Calculated properties

Compound & Symmetry & Functional & Remark & Result \\
\hline
cubic TiN (100)/cubic MgSe (100) contact & - & r2SCAN+rVV10 with HSE06 band edges & this method failed a lab check: a barrier's change between two metals on one substrate & electron barrier 0.403 eV; hole barrier 2.13 eV \\
monolayer ZrS2 on Pd(110) & - & r2SCAN+rVV10 & - & unrelaxed work of separation 1.77 J/m²; spacing 1.79 Å; work function of the contact 4.86 eV; change of vacuum level on adding the sheet 0.545 eV \\
Hf3Ru/amorphous SiO2 interface & - & r2SCAN with HSE06 band edges & a learned potential made the glass; doubtful & hole barrier 5.43 eV \\
hexagonal MoTe2 (0001) covered by cubic Rb2O (111), lattice match 2 & - & r2SCAN+rVV10 with HSE06 band edges & - & valence offset (film less substrate) 0.270 eV; conduction offset (film less substrate) 1.81 eV \\
C4MnSc3 & Immm, #71 & DFT-r2SCAN & - & volume 11 Å³/atom \\
film of orthorhombic Pd3B (001) on cubic InSb (110) & - & r2SCAN+rVV10 & this method failed a lab check: work of separation & work of separation 1.60 J/m² \\
trigonal SrZn2P2 (0001) covered by cubic ZnSe (111)B, lattice match 2 & - & r2SCAN+rVV10 with HSE06 band edges & - & valence offset (film less substrate) -1.64 eV; conduction offset (film less substrate) -0.740 eV \\
P4/mmm TiAl(110) on Pnma PtSi(011), fit 2 & - & r2SCAN+rVV10 & - & work of separation 2.85 J/m²; shortest distance across 2.40 Å; contact potential -0.904 eV \\
WTe2/antimonene bilayer & - & r2SCAN+rVV10 & - & binding energy 13.7 meV/Å²; spacing 3.87 Å; interface dipole -0.103 eV \\
Fm-3m LaN(100) on F-43m AlP(100), fit 2 & - & r2SCAN+rVV10 with HSE06 band edges & - & valence offset (film less substrate) -0.0506 eV; conduction offset (film less substrate) -1.67 eV \\
film of cubic YMg (100) on tetragonal AlInAs2 (001) [zincblende (100)] & - & r2SCAN+rVV10 & - & shortest distance across 2.68 Å; interface dipole -1.08 eV \\
cubic RbH (100) covered by tetragonal Si3Ge (210) [diamond structure (310)] & - & r2SCAN+rVV10 with HSE06 band edges & - & valence offset (film less substrate) 1.28 eV; conduction offset (film less substrate) -1.80 eV \\